When Zr15SnO32(111) (P1, No. 1) is calculated with r²SCAN, the specific surface energy is 1.19 J m-2.

We ran r2SCAN+rVV10 on the (01-13) surface of α-Ta2C (P-3m1) and found that its work function is 4.16 eV.

We ran HSE06, with the vacuum from r2SCAN+rVV10 on Sn4(CO3)I6·H2O(110) (P21/m, No. 11) and found that its hybrid-functional (HSE06) electron affinity at the most stable facet is 3.22 eV.

When CaGd2BeO5(401) (Pna21, No. 33) is calculated with r²SCAN, the specific surface energy is 1.35 J m-2.

When HfFe (Pm-3m, No. 221) is calculated with r²SCAN, the density ρ is 12.66 g/cm^3, the energy above the lowest-energy combination of other phases is 61 meV/atom, the E_coh per atom is 5.64 eV/atom and the density of states at the Fermi level is 0.34 per eV per atom.

When NaPd3S4 (Pm-3n, No. 223) is calculated with r²SCAN, the cell volume per atom is 18.1 Å³ per atom.

We ran HSE on Si53B (F-43m) and found that its cell volume per atom is 19.8 Å³ per atom.

When RbDy2Ag3Te5 (Cmcm, No. 63) is calculated with r²SCAN, the bulk modulus is 35 GPa.

We ran r²SCAN on TiCuAl (Amm2, No. 38) and found that its modulus of elasticity in shear is 85 GPa and its elastic modulus is 210 GPa.

We ran the study of adsorption in HSE06+D4 (starting from r2SCAN's structures) on the (001) surface of Mo5GeB2 (I4/mcm) and found that its ΔE_ads(CO) at the HSE06-D4 level is -2.82 eV.

We ran r2SCAN+rVV10 on FeZn15Sn16Sb16As16 (P1, No. 1) and found that its formation energy is -0.14 eV/atom.

We ran DD-RSH-CAM with spin-orbit coupling on Mg2Ge2As3P (C2, No. 5) and found that its calculated DD-RSH-CAM Eg(min. direct) − Eg(fundamental) is 0.00 eV.